DFT results

| Crystal | Space group | Case | Method | Result |
|---|---|---|---|---|
| Ba2CdSe2F2 | P-4m2 | - | MS0 | volume 25.3 A^3/atom |
| SrPtMnGe2 | I-4m2, tetragonal | - | MACE-MPA-0 (machine-learned potential) | enthalpy of formation -0.59 eV per atom |
| NaTiSe4 | P2_1/c, monoclinic | - | DFT-HSE06 | calculated electronic band gap 1.70 eV |
| Cu2TiO4 | Fd-3m, cubic | - | MACE-MPA-0 (machine-learned potential) | stiffness matrix element C11 85.99 GPa; stiffness matrix element C12 197.6 GPa; stiffness matrix element C44 52.85 GPa |
| PdPt4 | C2/m, monoclinic | at 12 gigapascals | OFR2 | density of states N(E) averaged over approximately EF ± 0.2 eV 1.734 states/eV per atom |
| AuAg3 | Pmm2 | - | EAM (force field) | volume 17.0 A^3/atom |
| NaYIn2Br6 | R3, rhombohedral | - | DFT-PBEsol | me* 1.18 mₑ |
| CaSO | Imm2, orthorhombic | - | r2SCAN+D3(BJ)-ATM | lowest zone-centre optic mode frequency (negative when imaginary) 37.98 cm-1; relative permittivity εr (electronic contribution, averaged over directions) 4.087; long-wavelength index of refraction (isotropic average) 2.022 |